{"formula": "AlNi4CoSi4", "sg": "No. 65", "xc": "MACE-MPA-0 (machine-learned potential)", "remark": "doubtful: the cell and its end members may not have kept one structure", "excess enthalpy over a mechanical mixture of Cmmm CoNi4Al5 and Cmmm CoNi4Si5 [meV/atom]": -25.96}